First-principles data

## tetragonal KAlSiO$_4$ (I$\bar{4}$)
PBEsol results
effective mass of electrons: 0.50 m0

## Be5CdTe6 (P31m)
LDA results
effective mass of electrons: 0.24 m0

## Y2CS (R3m)
MS1 results
effective mass of electrons: 0.30 m0

## orthorhombic La$_2$SeSCl$_2$ (Pmn2$_1$)
r2SCAN+D4 results
effective mass of electrons: 0.74 m0

## tetragonal CaIn$_2$Se$_4$ (I422)
PBEsol results
effective mass of electrons: 0.19 m0

## tetragonal Sr$_2$IrH$_5$ (I4mm)
SOGGA results
effective mass of electrons: 0.58 m0

## tetragonal Ba$_2$PtH$_4$ (I4/mmm)
mBEEF results
effective mass of electrons: 0.55 m0

## monoclinic In$_2$Al$_3$P$_4$Sb (Cm)
r²SCAN results
effective mass of electrons: 0.34 m0